DFT (r2SCAN) gives the sodium cerium yttrium sulfide Na<sub>3</sub>CeY<sub>2</sub>S<sub>6</sub> [C2/m, #12] a formation energy relative to the convex hull of 4 meV per atom, an E<sub>coh</sub> of 4.89 eV/atom and a density ρ of 3.42 g/cc.
r²SCAN shifted to the HSE06 gap predicts that the lithium beryllium phosphide LiBe<sub>4</sub>P<sub>3</sub> [R-3m, #166] has a n<sub>⊥c</sub> (λ = 589 nm) of 3.17 and a refractive index along the c axis at 589 nm of 3.27.